First-principles data

We ran HSE on Ti3Ni2Pt2Bi4 (space group C2, no. 5) and found that its energy relative to the composition-weighted average of Ti3Pt4Bi4 and Ti3Ni4Bi4 in their I-42m forms is 10.19 meV per atom.

When Ti3Ni3PtBi4 (space group Cm, no. 8) is calculated with HSE, the energy relative to the composition-weighted average of Ti3Pt4Bi4 and Ti3Ni4Bi4 in their I-42m forms is 9.139 meV per atom.